Simulation summary

crystal & symmetry & system & theory & average outward displacement of the defect's nearest neighbors [Å] & largest atomic shift in the host crystal [Å] \\
\hline
monoclinic MgZn3O4 & No. 6 & neutral zinc antisite on the magnesium site (ZnMg), 32-atom cell & DFT (PBEsol) & 0.009 & 0.023 \\
orthorhombic manganous chloride & No. 68 & neutral manganese vacancy (VMn), 24-atom cell & PBE+D3(BJ) & 0.191 & 0.360 \\